Relaxed structures from a DFT study of Sn on C's site at the 30° Shockley partial in C (Fd-3m)

They can include metastable forms and reference structures, such as a clean host or a free molecule. Learned potentials proposed many of the starting structures, and made any amorphous part.

The defect in the dipole's cell (C575Sn, charge -2), relaxed in r2SCAN:
576
Lattice="13.4648 -12.3769 0.6472 12.7765 12.3769 -0.4994 0 0 10.0687" pbc="T T T"
C 7.852 5.911 -0.181
C 10.81 3.849 -0.057
C 16.614 4.385 -0.064
C 12.253 5.908 -0.056
C 16.605 5.916 -0.08
C 9.328 6.421 -0.117
C 18.049 6.437 -0.122
C 9.342 7.966 -0.107
C 10.815 8.486 -0.053
C 9.4 1.781 -0.023
C 13.769 1.8 0.019
C 10.845 2.308 -0.015
C 15.204 2.32 0
C 15.175 3.861 -0.035
C 12.263 4.367 -0.043
C 13.707 6.422 -0.049
C 13.717 7.962 -0.038
C 15.168 8.473 -0.045
C 10.856 10.036 -0.011
C 15.195 10.012 -0.011
C 12.333 10.55 0.022
C 8.115 -0.293 0.135
C 12.392 -0.263 0.089
C 9.505 0.236 0.078
C 13.823 0.255 0.072
C 8.14 -1.854 0.208
C 16.832 -1.791 0.179
C 18.355 -4.398 0.306
C 6.733 -3.94 0.315
C 6.733 -2.454 0.305
C 5.276 -4.426 0.377
C 19.807 -3.891 0.371
C 19.808 -2.359 0.354
C 21.326 -2.092 0.506
C 3.852 -1.858 0.466
C 3.89 -0.28 0.557
Sn 21.299 -0.175 0.622
C 2.513 0.252 0.618
C 2.633 1.816 0.737
C 25.894 -0.257 0.754
C 24.481 0.278 0.779
C 4.13 2.316 0.801
C 4.159 3.86 0.862
C 21.659 2.397 1.025
C 21.675 3.915 1.016
C 5.64 4.354 0.976
C 7.115 6.433 1.044
C 8.605 3.839 1.138
C 18.772 4.438 1.135
C 18.771 5.947 1.119
C 6.027 -0.436 1.201
C 7.182 1.744 1.155
C 20.159 1.972 1.207
C 8.636 2.293 1.187
C 17.353 2.351 1.234
C 12.998 3.854 1.228
C 17.337 3.888 1.191
C 10.068 4.361 1.177
C 14.443 4.372 1.221
C 10.061 5.906 1.164
C 14.433 5.909 1.207
C 11.524 6.423 1.195
C 15.88 6.426 1.19
C 11.536 7.968 1.208
C 15.886 7.957 1.195
C 13 8.481 1.228
C 14.557 -0.256 1.344
C 11.652 0.25 1.337
C 15.976 0.266 1.329
C 11.588 1.794 1.27
C 15.93 1.814 1.269
C 13.029 2.313 1.264
C 13.038 10.025 1.268
C 14.496 10.539 1.273
C 11.757 -10.53 1.376
C 13.213 -10.023 1.381
C 13.242 -8.48 1.427
C 14.702 -7.973 1.445
C 13.229 -3.859 1.444
C 13.193 -2.319 1.412
C 10.284 -1.815 1.421
C 14.632 -1.802 1.406
C 10.223 -0.272 1.363
C 18.773 -0.185 1.404
C 7.346 0.203 1.352
C 10.35 -7.955 1.473
C 10.351 -6.424 1.483
C 14.71 -6.43 1.465
C 11.798 -5.911 1.462
C 16.17 -5.923 1.497
C 11.784 -4.375 1.454
C 16.158 -4.376 1.49
C 8.883 -3.88 1.499
C 17.616 -3.861 1.529
C 8.858 -2.344 1.467
C 17.581 -2.31 1.489
C 19.033 -1.768 1.527
C 19.111 -6.462 1.619
C 7.45 -5.929 1.568
C 7.447 -4.412 1.56
C 6.008 -1.907 1.551
C 20.582 -4.388 1.686
C 4.554 -3.912 1.659
C 4.572 -2.39 1.671
C 19.948 0.569 1.74
C 22.082 -3.902 1.802
C 22.095 -2.368 1.828
C 4.741 0.214 1.791
C 23.601 -1.81 1.898
C 1.795 -0.269 1.856
C 0.384 0.261 1.89
C 23.751 -0.225 2.046
C 4.866 1.765 2.057
C 22.426 0.396 2.235
C 22.401 1.904 2.243
C 6.385 2.246 2.302
C 6.383 3.82 2.285
C 20.95 4.441 2.308
C 7.854 5.91 2.339
C 19.469 2.52 2.431
C 19.479 3.985 2.392
C 7.856 4.35 2.356
C 16.603 5.922 2.44
C 9.328 6.419 2.406
C 18.047 6.447 2.399
C 9.341 7.965 2.42
C 9.391 1.78 2.498
C 13.766 1.801 2.538
C 18.052 1.871 2.508
C 10.842 2.306 2.504
C 15.198 2.323 2.521
C 10.809 3.848 2.461
C 15.172 3.864 2.484
C 12.263 4.366 2.475
C 16.61 4.391 2.457
C 12.253 5.908 2.462
C 13.708 6.423 2.468
C 13.719 7.964 2.478
C 10.814 8.486 2.465
C 15.173 8.475 2.472
C 10.848 10.034 2.507
C 15.207 10.016 2.504
C 12.33 10.547 2.54
C 13.921 -10.547 2.624
C 12.394 -0.261 2.607
C 16.664 -0.245 2.631
C 9.466 0.239 2.609
C 13.819 0.257 2.592
C 18.024 0.28 2.605
C 11.059 -9.987 2.677
C 15.39 -10.034 2.651
C 11.077 -8.461 2.711
C 15.425 -8.491 2.704
C 12.524 -7.957 2.699
C 12.528 -6.422 2.716
C 13.979 -5.913 2.72
C 9.614 -4.384 2.746
C 13.965 -4.373 2.713
C 11.053 -3.863 2.713
C 15.414 -3.86 2.726
C 11.021 -2.325 2.681
C 15.374 -2.32 2.691
C 8.117 -1.834 2.73
C 12.454 -1.805 2.659
C 16.811 -1.793 2.704
C 8.024 -0.301 2.663
C 16.898 -7.989 2.754
C 8.178 -6.426 2.803
C 16.907 -6.438 2.774
C 9.625 -5.912 2.757
C 18.377 -5.927 2.84
C 18.373 -4.364 2.826
C 6.713 -3.894 2.837
C 6.7 -2.351 2.826
C 5.271 -4.411 2.897
C 19.849 -3.834 2.892
C 19.843 -2.253 2.873
C 3.887 -1.857 2.981
C 21.383 -1.763 3.079
C 3.996 -0.3 3.061
C 2.56 0.247 3.117
C 20.195 0.489 3.245
C 2.645 1.812 3.249
C 25.898 -0.261 3.282
C 21.575 -0.173 3.332
C 24.496 0.266 3.312
C 4.137 2.31 3.313
C 4.164 3.861 3.376
C 21.671 2.432 3.52
C 21.679 3.938 3.539
C 5.643 4.356 3.491
C 20.226 1.963 3.602
C 18.768 5.954 3.647
C 7.118 6.444 3.558
C 7.161 1.736 3.682
C 8.63 2.287 3.707
C 8.602 3.836 3.656
C 12.998 3.854 3.746
C 17.333 3.894 3.715
C 10.068 4.358 3.696
C 14.443 4.372 3.74
C 18.767 4.45 3.663
C 10.06 5.904 3.681
C 14.433 5.909 3.726
C 11.524 6.422 3.712
C 15.879 6.425 3.71
C 11.537 7.968 3.724
C 15.884 7.955 3.715
C 13.002 8.479 3.745
C 18.911 -0.189 3.819
C 11.655 0.25 3.849
C 11.59 1.793 3.787
C 15.923 1.816 3.794
C 13.029 2.313 3.783
C 17.346 2.356 3.757
C 13.039 10.022 3.781
C 14.5 10.538 3.786
C 11.763 -10.535 3.899
C 13.214 -10.022 3.901
C 13.242 -8.48 3.946
C 13.191 -2.319 3.932
C 10.286 -1.815 3.933
C 14.628 -1.801 3.928
C 10.23 -0.271 3.872
C 14.546 -0.255 3.875
C 7.271 0.201 3.937
C 15.957 0.265 3.861
C 14.702 -7.971 3.963
C 10.351 -7.945 3.992
C 10.353 -6.419 4.002
C 14.711 -6.428 3.983
C 11.799 -5.908 3.981
C 16.174 -5.917 4.014
C 11.785 -4.373 3.972
C 16.163 -4.369 4.006
C 8.884 -3.879 4.011
C 13.228 -3.859 3.963
C 17.627 -3.844 4.045
C 8.86 -2.344 3.979
C 17.594 -2.291 4.001
C 19.064 -1.734 4.031
C 19.115 -6.453 4.134
C 7.449 -5.925 4.079
C 7.447 -4.41 4.069
C 20.59 -4.364 4.197
C 4.55 -3.915 4.184
C 4.563 -2.397 4.209
C 5.984 -1.904 4.162
C 22.075 -3.868 4.301
C 22.104 -2.312 4.35
C 23.606 -1.813 4.419
C 1.809 -0.271 4.364
C 4.666 0.22 4.373
C 0.394 0.257 4.396
C 5.974 -0.433 4.523
C 23.719 -0.247 4.538
C 22.287 0.289 4.6
C 4.847 1.775 4.585
C 22.363 1.86 4.715
C 6.378 2.258 4.822
C 6.381 3.826 4.802
C 20.952 4.434 4.821
C 19.518 2.407 4.902
C 19.5 3.926 4.887
C 7.856 4.353 4.871
C 7.854 5.916 4.852
C 9.326 6.427 4.915
C 18.048 6.441 4.921
C 9.338 7.981 4.927
C 9.4 1.781 5.012
C 18.104 1.843 5.001
C 10.845 2.307 5.02
C 15.2 2.322 5.042
C 10.811 3.847 4.977
C 15.173 3.863 5.004
C 12.264 4.366 4.992
C 16.612 4.388 4.977
C 12.254 5.907 4.978
C 16.603 5.918 4.961
C 13.708 6.421 4.986
C 13.719 7.96 4.996
C 10.816 8.487 4.979
C 15.169 8.472 4.99
C 10.857 10.031 5.023
C 15.197 10.01 5.022
C 13.926 -10.549 5.138
C 12.389 -0.262 5.13
C 16.736 -0.237 5.113
C 9.506 0.236 5.114
C 13.817 0.256 5.115
C 18.167 0.293 5.073
C 13.767 1.801 5.059
C 12.335 10.545 5.053
C 11.043 -10.017 5.184
C 15.395 -10.035 5.165
C 11.067 -8.474 5.226
C 15.427 -8.491 5.218
C 12.52 -7.965 5.216
C 12.526 -6.425 5.233
C 13.98 -5.913 5.237
C 13.967 -4.372 5.23
C 11.051 -3.863 5.231
C 15.421 -3.856 5.242
C 11.018 -2.324 5.2
C 15.384 -2.313 5.206
C 8.14 -1.853 5.243
C 12.452 -1.805 5.179
C 16.832 -1.783 5.213
C 8.116 -0.293 5.17
C 16.9 -7.989 5.269
C 8.175 -6.425 5.322
C 16.91 -6.436 5.289
C 9.622 -5.912 5.275
C 9.611 -4.383 5.264
C 18.378 -4.359 5.34
C 6.733 -2.453 5.341
C 18.38 -5.924 5.355
C 5.275 -4.423 5.418
C 6.732 -3.938 5.352
C 19.853 -3.827 5.405
C 19.855 -2.247 5.387
C 3.854 -1.858 5.5
C 21.385 -1.769 5.604
C 3.895 -0.28 5.588
C 2.522 0.251 5.648
C 25.894 -0.263 5.78
C 21.533 -0.213 5.811
C 24.47 0.263 5.81
C 2.638 1.817 5.77
C 4.133 2.318 5.834
C 4.162 3.864 5.895
C 21.667 2.39 6.014
C 21.677 3.913 6.045
C 5.642 4.358 6.009
C 20.245 0.413 6.054
C 20.244 1.871 6.119
C 7.118 6.443 6.072
C 6.028 -0.435 6.236
C 7.182 1.744 6.189
C 8.636 2.293 6.221
C 8.605 3.839 6.17
C 17.348 3.877 6.226
C 10.069 4.359 6.209
C 18.784 4.41 6.17
C 10.062 5.902 6.192
C 14.434 5.909 6.244
C 18.777 5.933 6.159
C 11.525 6.421 6.227
C 15.881 6.425 6.227
C 11.539 7.965 6.24
C 15.886 7.957 6.232
C 18.962 -0.202 6.344
C 11.589 1.793 6.307
C 15.948 1.81 6.304
C 13.03 2.313 6.301
C 17.378 2.338 6.264
C 12.999 3.854 6.264
C 14.444 4.371 6.258
C 13.003 8.477 6.26
C 13.043 10.019 6.298
C 14.501 10.537 6.304
C 11.754 -10.543 6.408
C 13.213 -10.028 6.413
C 13.196 -2.318 6.448
C 14.638 -1.8 6.442
C 10.223 -0.273 6.4
C 14.573 -0.256 6.384
C 7.347 0.203 6.387
C 11.652 0.25 6.375
C 16.006 0.266 6.362
C 13.241 -8.484 6.461
C 10.347 -7.958 6.506
C 14.703 -7.973 6.478
C 10.35 -6.426 6.518
C 14.712 -6.429 6.499
C 11.797 -5.912 6.496
C 16.175 -5.918 6.53
C 11.785 -4.375 6.489
C 16.166 -4.369 6.521
C 8.882 -3.881 6.535
C 13.23 -3.859 6.479
C 8.858 -2.344 6.503
C 17.603 -2.292 6.514
C 10.284 -1.816 6.457
C 19.069 -1.74 6.544
C 19.115 -6.453 6.65
C 7.45 -5.931 6.605
C 7.446 -4.413 6.597
C 17.63 -3.844 6.559
C 6.008 -1.907 6.586
C 20.592 -4.365 6.711
C 4.554 -3.912 6.696
C 4.572 -2.39 6.707
C 22.079 -3.874 6.813
C 4.743 0.214 6.825
C 22.112 -2.322 6.861
C 23.618 -1.819 6.934
C 1.807 -0.271 6.88
C 0.403 0.257 6.908
C 23.748 -0.256 7.043
C 22.323 0.279 7.045
C 4.867 1.765 7.09
C 22.374 1.849 7.205
C 6.384 2.246 7.335
C 6.383 3.82 7.317
C 20.955 4.419 7.333
C 19.53 2.382 7.431
C 19.51 3.902 7.408
C 7.856 4.349 7.387
C 7.854 5.909 7.367
C 9.33 6.414 7.425
C 18.053 6.435 7.433
C 9.344 7.952 7.432
C 9.391 1.78 7.532
C 18.117 1.83 7.523
C 10.841 2.306 7.538
C 10.809 3.848 7.495
C 15.179 3.86 7.518
C 12.263 4.366 7.509
C 16.619 4.382 7.49
C 12.254 5.908 7.496
C 16.607 5.915 7.474
C 13.709 6.423 7.503
C 13.72 7.963 7.513
C 10.819 8.478 7.493
C 15.174 8.475 7.507
C 10.862 10.023 7.538
C 15.208 10.017 7.538
C 12.4 -0.262 7.642
C 16.757 -0.243 7.637
C 9.465 0.239 7.644
C 13.832 0.255 7.626
C 18.182 0.281 7.602
C 13.774 1.799 7.572
C 15.211 2.319 7.554
C 12.342 10.542 7.566
C 13.93 -10.549 7.652
C 11.048 -10.021 7.695
C 15.394 -10.034 7.681
C 11.068 -8.478 7.74
C 15.427 -8.491 7.736
C 12.52 -7.966 7.731
C 12.526 -6.426 7.748
C 13.968 -4.372 7.746
C 11.053 -3.865 7.747
C 11.022 -2.326 7.716
C 15.388 -2.314 7.722
C 12.456 -1.806 7.694
C 16.837 -1.788 7.729
C 8.023 -0.301 7.698
C 16.899 -7.989 7.786
C 8.177 -6.439 7.835
C 16.909 -6.437 7.806
C 9.623 -5.919 7.79
C 13.98 -5.914 7.753
C 9.613 -4.387 7.78
C 15.421 -3.857 7.758
C 8.117 -1.835 7.765
C 18.378 -5.927 7.871
C 5.273 -4.417 7.932
C 18.376 -4.363 7.855
C 6.713 -3.896 7.872
C 19.852 -3.835 7.92
C 6.7 -2.352 7.861
C 19.857 -2.255 7.9
C 3.888 -1.857 8.015
C 21.4 -1.784 8.105
C 3.996 -0.3 8.096
C 2.562 0.246 8.149
C 25.928 -0.265 8.28
C 21.597 -0.202 8.251
C 24.546 0.256 8.301
C 2.646 1.811 8.282
C 4.136 2.308 8.347
C 4.162 3.858 8.409
C 21.676 2.401 8.527
C 5.641 4.352 8.524
C 21.679 3.916 8.559
C 7.114 6.432 8.587
C 7.16 1.736 8.716
C 20.253 1.879 8.681
C 8.629 2.287 8.741
C 8.601 3.837 8.689
C 17.347 3.876 8.742
C 10.067 4.359 8.728
C 18.784 4.408 8.686
C 10.06 5.904 8.712
C 18.778 5.93 8.672
C 11.524 6.422 8.746
C 15.88 6.423 8.742
C 15.885 7.954 8.749
C 20.301 0.403 8.813
C 11.591 1.794 8.82
C 15.946 1.809 8.819
C 13.032 2.312 8.815
C 17.374 2.337 8.78
C 12.999 3.853 8.779
C 14.445 4.37 8.772
C 14.433 5.908 8.759
C 11.538 7.966 8.759
C 13.002 8.48 8.779
C 13.042 10.024 8.816
C 14.5 10.538 8.821
C 11.779 -10.542 8.917
C 13.22 -10.022 8.925
C 10.231 -0.271 8.905
C 14.572 -0.257 8.899
C 18.949 -0.211 8.884
C 11.656 0.25 8.881
C 16.003 0.263 8.878
C 13.244 -8.481 8.976
C 10.35 -7.956 9.022
C 14.703 -7.972 8.995
C 10.351 -6.426 9.033
C 14.711 -6.429 9.015
C 11.798 -5.911 9.013
C 16.172 -5.921 9.047
C 11.785 -4.375 9.005
C 16.162 -4.373 9.037
C 8.883 -3.883 9.045
C 13.23 -3.859 8.995
C 8.86 -2.345 9.013
C 13.196 -2.318 8.964
C 17.597 -2.304 9.031
C 10.286 -1.816 8.967
C 14.638 -1.801 8.958
C 7.27 0.201 8.971
C 7.452 -5.936 9.11
C 7.447 -4.417 9.102
C 17.623 -3.857 9.076
C 19.06 -1.769 9.064
C 19.111 -6.462 9.166
C 20.582 -4.389 9.223
C 4.55 -3.916 9.216
C 4.562 -2.398 9.243
C 5.983 -1.905 9.196
C 22.088 -3.918 9.304
C 22.55 0.379 9.333
C 22.105 -2.401 9.35
C 23.623 -1.826 9.445
C 1.807 -0.27 9.398
C 4.663 0.22 9.409
C 0.395 0.26 9.425
C 23.821 -0.247 9.513
C 5.972 -0.433 9.559
C 4.845 1.774 9.62
C 22.432 1.861 9.679
C 6.379 3.824 9.837
C 6.377 2.258 9.857
C 19.502 3.917 9.933
C 7.855 4.351 9.906
C 20.953 4.42 9.854
C 18.095 1.841 10.044
C 19.505 2.396 9.974
C 18.159 0.295 10.131
C 13.925 -10.549 10.169
C 11.068 -9.996 10.208
C 15.392 -10.037 10.199
C 12.524 -7.959 10.248
C 11.019 -2.325 10.232
C 15.384 -2.315 10.239
C 12.453 -1.806 10.21
C 16.739 -0.243 10.156
C 11.076 -8.467 10.257
C 15.425 -8.495 10.252
C 16.895 -7.995 10.303
C 12.528 -6.423 10.266
C 16.902 -6.448 10.323
C 9.623 -5.917 10.307
C 13.98 -5.913 10.27
C 9.611 -4.385 10.297
C 13.967 -4.372 10.263
C 11.051 -3.864 10.264
C 15.419 -3.859 10.276
C 8.176 -6.434 10.353
C 18.365 -5.945 10.39
